Simulation summary

GGA-PBE predicts that TiCoMoAl intermetallic (space group F-43m, no. 216) has a lowest optical-branch frequency at the BZ center (negative for an imaginary mode) of 138.3 cm⁻¹.
MACE-MPA-0 (machine-learned potential) predicts that Ni2IrCuAl2 intermetallic (space group P-4m2, no. 115) has a lowest optical-branch frequency at the BZ center (negative for an imaginary mode) of -52.34 cm⁻¹.